Simulation summary

| formula | system | functional | remark | bond dissociation energy at 0 K [eV] |
|---|---|---|---|---|
| the gas-phase dissociation EtOH → CH3CHOH + H | parent molecule: ethanol | B2GP-PLYP-D3(BJ)//ωB97X-D3(BJ) | not checked against measurements | 3.91 |